DFT results

With DFT (r2SCAN), we obtain for YCuZn6 (R-3m) a dip position in the reflection spectrum of 570 nm and a reflectance at the dip of 52 %.
Calculations on Mg₄RhPd intermetallic (P4/mmm) with DFT (r2SCAN) yield a dip position in the reflection spectrum of 520 nm and a reflectance at the dip of 44 %.
Calculations on Co₄N (cobalt nitride) (Pm3̄m) with DFT (r2SCAN) yield a dip position in the reflection spectrum of 490 nm and a reflectance at the dip of 40 %.
With r²SCAN+rVV10, we obtain for Sr₃Pd₂Sb₃ (strontium palladium antimonide) (Cmcm) a dip position in the reflection spectrum of 500 nm and a reflectance at the dip of 33 %.
With DFT (r2SCAN), we obtain for Co₇Pd intermetallic (Fm3̄m) a dip position in the reflection spectrum of 520 nm and a reflectance at the dip of 59 %.
Calculations on LaAlGe (P-6m2) with DFT (r2SCAN) yield a dip position in the reflection spectrum of 520 nm and a reflectance at the dip of 39 %.
Calculations on Ti₂RhPt intermetallic (P4/mmm) with DFT (r2SCAN) yield a dip position in the reflection spectrum of 460 nm and a reflectance at the dip of 50 %.
With DFT (r2SCAN), we obtain for ordered YAlSn₀.₅Si₀.₅ (Amm2) a dip position in the reflection spectrum of 440 nm and a reflectance at the dip of 52 %.